Calculated properties

Within DFT-PBEsol, ZrNi4In in F-43m is found to have a density of 9.19 g/cm3, a decomposition energy (negative if stable) of -18 meV/atom and a N(E_F) of 0.92 per eV per atom.